| crystal | symmetry | theory | remark | result |
|---|---|---|---|---|
| HgGeS | Pmmn | r²SCAN with spin–orbit coupling | The undoped crystal's own electrons and holes change the coefficient by 10 μV/K or more up to 10²⁰ per cm³ at 300 K, up to 10²⁰ at 600 K and up to 10²⁰ at 900 K, and the second set's often at heavier doping and lower temperature too. Those values, of which some even have their sign reversed, hang on the overlap, and on giving electrons and holes the same relaxation time. r2SCAN can close a real gap. HSE06 gives these bands no gap | undoped Seebeck coefficient with scattering by density of states (300 K) -19 μV/K; undoped Seebeck coefficient with scattering by density of states (600 K) -20 μV/K; undoped Seebeck coefficient with scattering by density of states (900 K) -12 μV/K |
| Li2ZnSn | Fm-3m | HSE06 with spin–orbit coupling | - | undoped Seebeck coefficient with scattering by density of states (300 K) 1 μV/K; undoped Seebeck coefficient with scattering by density of states (600 K) 2 μV/K; undoped Seebeck coefficient with scattering by density of states (900 K) 2 μV/K |
| ThReB4 | Cmmm | r²SCAN with spin–orbit coupling | The undoped crystal's own electrons and holes change the coefficient by 10 μV/K or more up to 10²¹ per cm³ at 300 K, up to 10²¹ at 600 K and up to 10²¹ at 900 K, and the second set's often at heavier doping and lower temperature too. Those values, of which some even have their sign reversed, hang on the overlap, and on giving electrons and holes the same relaxation time. r2SCAN can close a real gap. HSE06 gives these bands no gap | undoped Seebeck coefficient with scattering by density of states (300 K) -12 μV/K; undoped Seebeck coefficient with scattering by density of states (600 K) -19 μV/K; undoped Seebeck coefficient with scattering by density of states (900 K) -22 μV/K |
| orthorhombic Cu3AsS4 | - | r²SCAN with spin–orbit coupling | The undoped crystal's own electrons and holes change the coefficient by 10 μV/K or more up to 10¹⁸ per cm³ at 300 K, up to 10²⁰ at 600 K and up to 10²⁰ at 900 K, and the second set's often at heavier doping and lower temperature too. Those values, of which some even have their sign reversed, hang on the gap, and on giving electrons and holes the same relaxation time. r2SCAN usually makes a gap too narrow. HSE06 gives these bands a gap of 0.94 eV | undoped Seebeck coefficient with scattering by density of states (300 K) -243 μV/K; undoped Seebeck coefficient with scattering by density of states (600 K) -135 μV/K; undoped Seebeck coefficient with scattering by density of states (900 K) -90 μV/K |
| B32 LiGa | - | HSE06 with spin–orbit coupling | - | undoped Seebeck coefficient with scattering by density of states (300 K) 112 μV/K; undoped Seebeck coefficient with scattering by density of states (600 K) 95 μV/K; undoped Seebeck coefficient with scattering by density of states (900 K) 80 μV/K |
| Zr3Ni4Bi2Sb2 | I-42m | HSE06 with spin–orbit coupling | - | undoped Seebeck coefficient with scattering by density of states (300 K) -296 μV/K; undoped Seebeck coefficient with scattering by density of states (600 K) -44 μV/K; undoped Seebeck coefficient with scattering by density of states (900 K) -24 μV/K |
| CuGeAsS | R3m | r²SCAN with spin–orbit coupling | The undoped crystal's own electrons and holes change the coefficient by 10 μV/K or more up to 10²⁰ per cm³ at 300 K, up to 10²⁰ at 600 K and up to 10²¹ at 900 K, and the second set's often at heavier doping and lower temperature too. Those values, of which some even have their sign reversed, hang on the overlap, and on giving electrons and holes the same relaxation time. r2SCAN can close a real gap. HSE06 gives these bands a gap of 0.40 eV | undoped Seebeck coefficient with scattering by density of states (300 K) -88 μV/K; undoped Seebeck coefficient with scattering by density of states (600 K) -92 μV/K; undoped Seebeck coefficient with scattering by density of states (900 K) -90 μV/K |
| TlScSe2 | R-3m | r²SCAN with spin–orbit coupling | The undoped crystal's own electrons and holes change the coefficient by 10 μV/K or more up to 10¹⁸ per cm³ at 900 K, and the second set's often at heavier doping and lower temperature too. Those values hang on the gap, and on giving electrons and holes the same relaxation time. r2SCAN usually makes a gap too narrow. HSE06 gives these bands a gap of 0.88 eV | undoped Seebeck coefficient with scattering by density of states (600 K) 595 μV/K; undoped Seebeck coefficient with scattering by density of states (900 K) 392 μV/K |
| defect chalcopyrite CdIn2Te4 | - | r²SCAN with spin–orbit coupling | - | undoped Seebeck coefficient with scattering by density of states (600 K) -904 μV/K; undoped Seebeck coefficient with scattering by density of states (900 K) -603 μV/K |
| Cs2HgPdCl6 | I4/mmm | r²SCAN with spin–orbit coupling | The undoped crystal's own electrons and holes change the coefficient by 10 μV/K or more up to 10¹⁸ per cm³ at 900 K, and the second set's often at heavier doping and lower temperature too. Those values hang on the gap, and on giving electrons and holes the same relaxation time. r2SCAN usually makes a gap too narrow. HSE06 gives these bands a gap of 2.15 eV | undoped Seebeck coefficient with scattering by density of states (600 K) -64 μV/K; undoped Seebeck coefficient with scattering by density of states (900 K) 8 μV/K |
| LaZnPO | P4/nmm | r²SCAN with spin–orbit coupling | The undoped crystal's own electrons and holes change the coefficient by 10 μV/K or more up to 10¹⁸ per cm³ at 900 K, and the second set's often at heavier doping and lower temperature too. Those values hang on the gap, and on giving electrons and holes the same relaxation time. r2SCAN usually makes a gap too narrow. HSE06 gives these bands a gap of 1.40 eV | undoped Seebeck coefficient with scattering by density of states (600 K) -725 μV/K; undoped Seebeck coefficient with scattering by density of states (900 K) -497 μV/K |
| Hg3BeTe4 | I-42m | r²SCAN with spin–orbit coupling | The undoped crystal's own electrons and holes change the coefficient by 10 μV/K or more up to 10¹⁹ per cm³ at 600 K and up to 10¹⁹ at 900 K, and the second set's often at heavier doping and lower temperature too. Those values, of which some even have their sign reversed, hang on the gap, and on giving electrons and holes the same relaxation time. r2SCAN usually makes a gap too narrow. HSE06 gives these bands a gap of 0.60 eV | undoped Seebeck coefficient with scattering by density of states (300 K) -365 μV/K; undoped Seebeck coefficient with scattering by density of states (600 K) -174 μV/K; undoped Seebeck coefficient with scattering by density of states (900 K) -119 μV/K |